According to r2SCAN meta-GGA, cubic Co3 Ni1 in Pm-3n has a magnetic moment of 1.53 μB/atom. According to r2SCAN meta-GGA, tetragonal Li8 S1 Se1 Te2 in I4/mmm has a formation energy of -1.30 eV/atom.